Calculated properties

| Compound | Symmetry | Method | Result |
|---|---|---|---|
| orthorhombic Mn$_{2}$AlO$_{6}$ | No. 65 | DFT-r2SCAN | modulus of elasticity in shear 121 GPa; E 309 GPa |
| monoclinic AsSeS | No. 5 | DFT-r2SCAN | high-frequency dielectric constant ε$_{∞}$ (r2SCAN) 7.66 |
| orthorhombic BaZrP$_{2}$ | No. 59 | DFT-r2SCAN | modulus of elasticity in shear 26 GPa; E 67 GPa |
| NdAc7O8Te4 | P21/m | DFT-r2SCAN | B$_{0}$ 66 GPa |